Calculations on V3O4 in I4/mmm with N12 (remark: doubtful) yield a net moment of 0.15 μB per atom. Calculations on Ni4GaAlSn2 in Pmmm with MACE-MPA-0 (machine-learned potential) yield a shear modulus (Hill average) of 26.89 GPa, a Young's modulus (Hill average) of 75.29 GPa, a Poisson's ratio (Hill average) of 0.400, a longitudinal speed of sound in a polycrystal of 4.400 km/s, a transverse speed of sound in a polycrystal of 1.795 km/s and an elastic Debye temperature of 250.1 K.